amorphous Si3N4 with 4.3 NH2 and 4.3 NH per 100 Å² of surface, reaction C5H9O2* + H2 → tBuCOOH + H* at a full inhibitor layer of pivalic acid (bound by tBuCOOH + NH2* → C5H9O2* + NH3; 3.4 per nm²), in-plane cell area 1.16 nm², pressure of the gas 10 Pa by transition-state theory on ωB97M-V//r2SCAN+rVV10 (remark: r2SCAN+rVV10 missed its lab check on layers' densities and losses; a higher saddle may lie on the way; its edge-sharing tetrahedra may be unusually reactive; one patch of a glass that a learned potential made; the slab has a lower form) -> log10 of the reverse rate constant in s⁻¹ at 250 °C -4.7, log10 of the reactive uptake coefficient at 250 °C -23.2
surface decomposition of SiCl3F* to SiCl2F* + Cl* on the Si termination of CoSi2(111) by harmonic transition-state theory on r2SCAN+rVV10//rev-vdW-DF2 (remark: the same calculation in rev-vdW-DF2 missed its lab check on barriers) -> log10 of the forward rate coefficient in s⁻¹ at 200 °C 1.4, log10 of the forward rate coefficient in s⁻¹ at 300 °C 3.3, log10 of the forward rate coefficient in s⁻¹ at 400 °C 4.6, log10 of the backward rate constant in site⁻¹ s⁻¹ at 300 °C and unit coverages -4.9, log10 of the reaction probability per incident gas molecule at 300 °C -9.7
gas-phase reaction Be(NEtMe)2 → Be(NHMe)(NEtMe) + C2H4 by ωB97M(2)//PBE0-D3(BJ) (remark: not checked against measurements) -> HTS − H_reactants at 298 K, single step 295.9 kJ mol⁻¹
Si(100)-(2×1):H with one H per dimer atom, reaction Si(nPr)(OMe)3 → Si(nPr)(OMe)2* + OMe* (opening one of the surface's Si-Si bonds; Si(nPr)(OMe)3 = trimethoxy(propyl)silane), supercell area of 1.18 nm² by r2SCAN+rVV10 -> Si-Si separation at the saddle point (bond formed in the reaction) 2.85 Å, O–Si separation at the saddle point for the bond that forms 1.79 Å, Si–O separation at the saddle point for the bond that breaks 1.79 Å, Si-Si distance at the transition state, for a bond that the reaction breaks 3.39 Å, lower limit on the imaginary-mode wavenumber at the TS 35 cm-1
the reaction TiI4(g) + 4 SiH2Cl2(g) → TiSi2(s) + 2 SiCl2(g) + 4 HCl(g) + 4 HI(g) by r2SCAN+rVV10//rev-vdW-DF2 (remark: this method missed its lab check, putting depositions too far uphill) -> electronic reaction energy ΔEr 9.56 eV, free energy of reaction, ΔGr, at 200 °C and a partial pressure of 1 bar for each gas 6.10 eV, free energy of reaction, ΔGr, at 300 °C and a partial pressure of 1 bar for each gas 5.46 eV, free energy of reaction, ΔGr, at 400 °C and a partial pressure of 1 bar for each gas 4.81 eV
the reaction Al(CH3)3Cl* → Al(CH3)2Cl* + CH3* on Al/Co-terminated CoAl(110) by rev-vdW-DF2 (remark: this method puts whole depositions too far uphill) -> ΔEr (each adsorbed species calculated separately) -1.09 eV
IrF6(g) + 3 H2(g) → Ir(s) + 6 HF(g) by ωB97M-V with measured sublimation enthalpies (remark: this method missed its lab check) -> ΔH_rxn(298 K) -7.48 eV
an adlayer of Cp on Al-terminated Al3Ta(110), 1.4 nm² cell by r2SCAN+rVV10//rev-vdW-DF2 (remark: not checked against measurements; a forced packing, past saturation) -> average formation energy per adsorbate at a coverage of 5.0 nm⁻², relative to gas-phase CH4 and H2 6.73 eV
CuAl2 (I4/mcm), interstitial F by DFT-PBEsol (remark: not checked against measurements) -> relative formation energy of F (most stable site = 0) under extreme Cu-rich conditions, at which a native defect forms at no energy cost 0.00 eV, relative formation energy of F (most stable site = 0) under extreme Al-rich conditions, at which a native defect forms at no energy cost 0.00 eV, E_f − E_f,min for F sites at mid-range chemical potentials 0.00 eV
TaN (P-6m2, hexagonal), one C atom captured by the Ta monovacancy, C neighboring 1 N, matrix N moved off the regular sites, counting the energy to form the vacancy, diamond as C source, removed Ta sent to its elemental reservoir by r2SCAN+rVV10 on rescaled r2SCAN geometries (remark: not checked against measurements) -> E_sol (no ZPE) 6.85 eV
bare TiN(100) slab, reaction BuCN → C5H8N* + H* (by C-H scission, with the H going to the surface's N; BuCN = pentanenitrile), supercell area of 1.16 nm² by r2SCAN+rVV10 -> Bader partial charge on the reacting Ti atom in the transition-state structure 1.83 e, Bader partial charge on the reacting N atom in the transition-state structure -1.73 e, Bader partial charge on the reacting C atom in the transition-state structure -0.13 e, Bader partial charge on the reacting H atom in the transition-state structure 0.31 e
short-circuited IrAl/PbTiO3/IrAl (001) heterostructure with Ir-terminated IrAl and with PbTiO3 in the tetragonal P4mm phase, 16 cation planes thick, ending in TiO2 below and PbO above, CsCl-type IrAl strained to fit the film, abrupt single-domain model, polarized away from the top interface by PBEsol with a finer k-mesh on r2SCAN+rVV10 geometries (remark: the same calculation in HSE06 missed its lab check; the electrode is strained by up to 8.3%; carriers spilled into the film in r2SCAN+rVV10, so barriers and fields reflect a pinned band edge, not the interface) -> Schottky barrier for electrons ΦBn (P away from the contact) 0.52 eV, n-type Schottky barrier with polarisation pointing towards the interface -0.16 eV, p-type Schottky barrier with polarisation pointing away from the interface 1.14 eV, p-type Schottky barrier with polarisation pointing towards the interface 1.83 eV